Computed values

| Compound | Case | Theory | Remark | Result |
|---|---|---|---|---|
| atomic N adsorbed on W(110), with half a layer of O in threefold hollows (2×1) | coverage 0.88 per nm² | rev-vdW-DF2 | not checked against measurements; a bond of the surface opens | E_slab+ads − E_slab − E_ads,free -6.43 eV; adsorption energy referenced to half a gas-phase N2 molecule -1.27 eV |
| a-SiO2 (4.1 OH/nm²) | band of the bend of OH bonded to Si (mixed with the Si-O stretch of OH bonded to Si; motion of the slab's own bonds; the lower in wavenumber of 2 such; one mode per cell) at the reacting site before the step O-H* + SiPh(OMe)3 → O-SiPh(OMe)2* + MeOH, 1.5 nm² cell | GGA-PBEsol | not checked against measurements; one small patch, and a learned potential made the glass; less sure, as it couples to atoms that were held | IR intensity per cell with the field normal to the surface 21 km/mol |
| amorphous indium gallium zinc oxide with an atomic ratio of In:Ga:Zn = 1:2:1 | O atom (neighbours Ga at 1.84 Å (which has 4 O), Ga at 1.92 Å (4 O), Zn at 2.03 Å (4 O); 2.14 Å from the defect) at an O vacancy (charge 0; the missing O was bonded to 1 In, 2 Ga and 1 Zn; nearest metals Ga at 1.6 Å, In at 1.7 Å, Ga at 2.1 Å, Zn at 2.5 Å and Zn at 3.6 Å), 1 eV broadening, energy scale calibrated to ZnO's measured peak | LAK with a full core hole on r2SCAN geometries | such values missed their lab check; a learned potential made the glass | O K-edge XANES peak energy (peak 5 of 5) 546.1 eV |
| near-interface Si vacancy in HfO2/Si(001) | 3.1 Å into the Si from interface 1, the upper (001) face of Si against HfO2, at a site bonded to 4 Si | HSE06 hybrid DFT | one site in one model; includes a wider rearrangement of the stack; the carrier is trapped on other atoms nearby; not converged with the cell's size; this method missed its lab check | thermodynamic transition level ε(+2/+1) relative to the Si valence band maximum 0.71 eV; depth of the (+2/+1) transition level below the Si conduction band edge 0.42 eV; thermodynamic transition level ε(+2/+1) relative to the valence band maximum of amorphous HfO2 2.91 eV; EC − Et (+2/+1, a-HfO2) 2.64 eV |